| crystal | space group | system | method | remark | result |
|---|---|---|---|---|---|
| Ca2RuIr3Si4 | P-4m2 | neutral Ru interstitial, 40-atom cell | DFT (LDA) | - | density of states within about 0.4 eV of the Fermi level 0.414 states/eV per atom |
| M'-LuTaO4 | P2/c | Mo substituting for Lu, 1 in 4 | DFT (r2SCAN) | - | lattice constant a 4.953 Å; lattice constant b 5.735 Å; lattice constant c 5.220 Å; mean distance from the doped site to its 8 nearest neighbours 2.416 Å; change in volume per atom 3.233 % |
| monoclinic Ag4 Cu1 In1 | Cm | neutral $\mathrm{Vac_{In}}$ (13-fold site), supercell size: 36 atoms | HSE12 | - | density of states within about 0.4 eV of the Fermi level 0.225 states/eV per atom |
| rhombohedral Al2 Ga1 In1 O6 | R3m | $\mathrm{Mg_{Ga}}$, substituted fraction x = 1/4 | optPBE-vdW | doubtful: it includes the strain energy of another functional's geometry | substitution energy -0.26 eV |
| rhombohedral Ca1 Hf2 Ni9 | R-3m | - | BEEF-vdW | - | density of states within about 0.4 eV of the Fermi level 1.086 states/eV per atom; largest spin moment on one atom 0.000 μB |
| Al1 Ir1 Ru1 Ti1 | - | (110)-oriented slab, ≈11 Å thick, Al → Ga substitution at the outermost Al sites | HISS | doubtful: this k-mesh is coarse for a metal | work function 4.41 eV |
| tetragonal Fe1 Ge1 Sc1 | P4/nmm | neutral $\mathrm{Vac_{Sc}}$, 24-atom supercell, referenced to the pure elements | PET-OMat-S (machine-learned potential) | - | formation energy 2.81 eV |
| monoclinic Ag4 Au5 In3 | Cm | neutral $\mathrm{Vac_{In}}$ (next to 3 Ag, 3 Au and 6 In), supercell size: 36 atoms | BLYP | doubtful: a label or description may not fit the structure that was computed | density of states within about 0.4 eV of the Fermi level 0.278 states/eV per atom |
| trigonal B1 Ga1 N1 P1(11-20) | P3m1 | film thickness 9.5 Å | hybrid DFT (HSE06) | - | calculated smallest direct gap 2.047 eV |
| monoclinic Co6 Cu5 Ru1 | Pm | neutral $\mathrm{Vac_{Cu}}$ (next to 4 Co and 8 Cu), 48-atom supercell, referenced to the pure elements | PET-OMat-S (machine-learned potential) | - | formation energy 1.19 eV |
| orthorhombic Fe2 Rb1 Te3 | C222$_1$ | $\mathrm{Rh_{Fe}}$, substituted fraction x = 1/8 | DFT (r2SCAN) | - | spin polarisation near the Fermi level 15.38 %; net spin moment of the cell 2.987 μB; largest spin moment on one atom 3.290 μB |
| trigonal Bi2 Cu1 Zr6 | P31m | $\mathrm{Sb_{Bi}}$, substituted fraction x = 1/6 | r2SCAN+SOC | - | density of states within about 0.4 eV of the Fermi level 0.754 states/eV per atom |
| SrZnOTe | Cmc21 | (100) surface, 8.5 Å film | hybrid DFT (HSE06) | - | surface energy 0.39 J/m2 |
| Cs3KAg2Sb2 | Pm | Au substituting for Ag, 1 in 8 | DFT (r2SCAN) | - | lattice constant a 6.743 Å; lattice constant b 6.709 Å; lattice constant c 7.500 Å; mean distance from the doped site to its 2 nearest neighbours 2.665 Å; change in volume per atom -0.105 % |
| tetragonal Fe1 Ge4 Pt3 Y2 | P-4m2 | $\mathrm{Pd_{Pt}}$ (4-fold site), substituted fraction x = 1/12 | vdW-DF-cx | - | density of states within about 0.4 eV of the Fermi level 0.546 states/eV per atom |
| monoclinic S7 Se1 Sn2 W2 | Cm | neutral $\mathrm{Vac_{S}}$ (site 2 of 5), 36-atom supercell, referenced to the pure elements | DFT (PBEsol) | - | formation energy 1.00 eV |
| cubic Al1 Co1 Ti1 V1(110) | F-43m | film thickness 4.2 Å | DFT (r2SCAN) | - | mean distance to the nearest neighbour 2.395 Å; distance between the film's outermost nuclei 2.556 Å; shortest distance between two atoms 2.279 Å |
| Fe4PdNi5 | Pmmm | - | EAM (force field) | without LO-TO splitting | highest zone-center phonon frequency 289 cm-1 |
| cubic In1 Ti3 | Pm-3m | neutral $\mathrm{In_{Ti}}$, In-rich environment, 32 atoms per supercell | r2SCAN+SOC | doubtful: it includes the strain energy of another functional's geometry | formation energy -0.12 eV |
| orthorhombic Pd3 Pt1 W2 | Pmm2 | - | hybrid DFT (HSE06) | - | calculated band gap 0.00 eV |
| hexagonal Ge1 Pd1 Ti1 | P-62m | $\mathrm{Sb_{Pd}}$, dopant: Sb, 16.7% | DFT (PBEsol) | - | density of states within about 0.4 eV of the Fermi level 0.721 states/eV per atom |
| orthorhombic S1 Se2 Y2 | Immm | - | mBEEF | doubtful: it includes the strain energy of another functional's geometry | formation energy -2.19 eV/atom |
| rhombohedral As1 Ga1 In3 Sb3(11-20) | R3m | film thickness 6.7 Å | hybrid DFT (HSE06) | - | calculated band gap 0.69 eV |
| cubic Al1 Ir1 Mn2(110) | F-43m | film thickness 4.1 Å | r2SCAN+rVV10 | - | work function 4.27 eV |